Computed values

[PET-MAD-S 1.6 (machine-learned potential)] hexagonal gold lead oxide (AuPbO2) in P6_3/mmc, uniaxially strained by -1.6% along [0001]: energy relative to the unstrained cell = 1.786 meV/atom, uniaxial stress, positive in tension = -1.846 GPa
[PET-MAD-S 1.6 (machine-learned potential)] Cd2SnGeO6 in R3, -1% biaxial strain in the (0001) plane: energy relative to the unstrained cell = 2.822 meV/atom, mean in-plane stress, positive in tension = -4.027 GPa
[DFT-LDA] ScGeSe2I in I-4m2, -0.8% biaxial strain in the (001) plane: energy relative to the unstrained cell = 0.794 meV/atom, mean in-plane stress, positive in tension = -0.561 GPa
[PBE+D3] rhombohedral In8P7As in R3, uniaxially strained by -2.4% along [0001]: energy relative to the unstrained cell = 3.831 meV/atom, uniaxial stress, positive in tension = -2.110 GPa